First-principles data

With AMSET without the carriers' screening of phonons (r2SCAN's bands fitted to HSE06's, with spin-orbit coupling), we obtain for BaMg2P2 (space group P-3m1, trigonal) a polar optical phonon (POP) fraction of intrinsic electron scattering at 900 K of 95 %, an n-type power factor anisotropy at 900 K (AMSET, best-axis peak over worst-axis value at the same doping) of 25.8, an n-type PF_max at 900 K (AMSET, best axis) of 28.9 μW/(cm K²), an electron conductivity σ_n at 900 K (10¹⁹ electrons/cm³, AMSET) of 20 S/cm and an electron drift mobility μ computed using AMSET at a carrier density of 10¹⁹ cm⁻³ and 900 K of 13 cm²/(V s). Calculations on FeB-type MnB (space group Pnma) with Meep, on r2SCAN yield a dense-line contrast of the mask of 96.2 % and a two-pitch best-focus delta of the mask of 6.2 nm. With GW (G0W0@r2SCAN), we obtain for Al2Si2O7 (space group C2/c, monoclinic) a calculated band gap E_g of 8.88 eV. With r2SCAN+rVV10, we obtain for In3Te2Se2 (space group C2/m, monoclinic) an a-axis plasma energy ħω_p of 2.60 eV, a plasma frequency for light polarized along b of 3.78 eV, a plasma frequency for light polarized along c of 3.94 eV and a largest principal value of the plasma frequency tensor of 3.94 eV. With r²SCAN, we obtain for the (100) surface of Hf2ZrGeO8 (space group I-42m) a surface formation energy of 1.66 J/m^2. Calculations on Zn4(P2S6)3 (space group C2/m, monoclinic) with HSE yield a calculated min. direct gap of 2.82 eV. With G0W0@r2SCAN, we obtain for B2 MgRh an inelastic lifetime τ of 2 eV electrons in the G0W0 approximation of 5.9 fs, a G0W0 electron inelastic scattering length at 2 eV of 4.4 nm, a G0W0 electron inelastic scattering length at 5 eV of 1.6 nm, a G0W0 quasiparticle lifetime of holes 2 eV below the Fermi level of 2.1 fs and a hole λ_inel (2 eV, G₀W₀) of 0.7 nm. With Meep, on r2SCAN, we obtain for V7Mo (space group R-3m) a dense-line contrast of the mask of 92.0 % and a two-pitch best-focus delta of the mask of 16.2 nm.